rev-vdW-DF2 run on gaseous Cr2F4O4, the dimer of CrO2F2, from the crystal with space group P21/c, 4 formula units per primitive cell (remark: the crystal's bond lengths may be wrong, to judge by measurements) finished: dipole moment μ = 0.00 D, minimum harmonic wave number = 32 cm-1